At the harmonic transition-state theory on RPBE//rev-vdW-DF2 level, the Mo(PF2)(PF3)2* fragmentation step giving Mo(PF3)2* + PF2* on an Mo(110) slab shows a log10 of the forward rate constant in s⁻¹ (200 °C) of 8.1, a log10 of the forward rate constant in s⁻¹ (300 °C) of 8.9, a log10 of the forward rate constant in s⁻¹ (400 °C) of 9.5 and a log10 of the backward rate constant in s⁻¹ (300 °C, per site at unit coverages) of -0.6.